Calculated properties

B2GP-PLYP-D3(BJ)//ωB97X-D3(BJ) gives the gas-phase dissociative ionization e⁻ + NsBu2 → CH3CH2CH(CH3)NC(CH3)CH2CH3 + H⁺ + 2 e⁻ (parent molecule: di-sec-butylaminyl radical) (remark: not checked against measurements) a 0 K thermochemical limit for the reaction of 14.71 eV. PBE0-D3(BJ)//ωB97X-D3(BJ) gives the gas-phase dissociative ionization e⁻ + HfS → Hf + S⁺ + 2 e⁻ (remark: not checked against measurements; includes a large, rough spin-orbit shift; an atom's spin-orbit lowering may be too small) a 0 K thermochemical limit for the reaction of 16.34 eV. B2GP-PLYP-D3(BJ)//ωB97X-D3(BJ) predicts that the dissociative (e,2e) reaction of gas-phase ReO3Cl leading to neutral ReO2Cl and the O⁺ ion (remark: not checked against measurements) has a 0 K thermochemical limit for the reaction of 19.80 eV. CCSD(T)//ωB97X-D3(BJ) predicts that the gas-phase DI channel e⁻ + IrH2F2 → 2e⁻ + IrHF2⁺ + H (remark: not checked against measurements) has a 0 K thermochemical limit for the reaction of 13.00 eV. r2SCAN predicts that N_{i} in monoclinic zirconia (space group #14) (charge -1, at a 3-fold site of O, C1 symmetry, atom: the defect's N, with 1 O and 3 Zr as neighbours) (remark: the structure may be metastable in r2SCAN) has a largest wavenumber from the one-atom partial Hessian (rest of the lattice frozen) of 696 cm⁻¹, a single-atom vibrational frequency along the axis of intermediate stiffness with all other atoms frozen of 624 cm⁻¹ and a ν̃_E (softest axis, all other atoms fixed) of 481 cm⁻¹. r2SCAN on r2SCAN+rVV10 geometries predicts that the reaction Hf-O + H2O → Hf-OH + H-O of one molecule with one Hf-O bond in a-HfSiO4 (at one 2.01 Å bond picked for a low transition state, with the attacked Hf bonded to 6 O, and the leaving O to 1 Si and 1 Hf at an angle of 103° to the bond) (remark: barely checked against measurements; a learned potential made the glass; other bonds change too; probably about 0.2 eV too low, to judge by coupled cluster on molecules; the search is unsure in glasses with a metal; the attacked bond doesn't fully break) has an energy of the transition state with respect to the separated reactants (free molecule and glass) of -0.54 eV. rev-vdW-DF2 gives atomic hydrogen on Mo(110) (the most weakly bound atom of an adsorbed layer of 14.3 H atoms/nm² (8 per cell), with the others left on the surface, most stable site) a height h of H above the top atoms of the bare surface of 1.15 Å, a distance between H and the closest Mo atom of 1.91 Å, a r(H···H) to the closest other H in the layer of 2.73 Å and a H Bader charge of -0.42 e. ωB97M-V//ωB97X-D3(BJ) gives the electron-impact fragmentation of GaI3 gas into the cation GaI2⁺ and the atomic anion I⁻ (remark: not checked against measurements) a 0 K thermochemical limit for the reaction of 7.17 eV.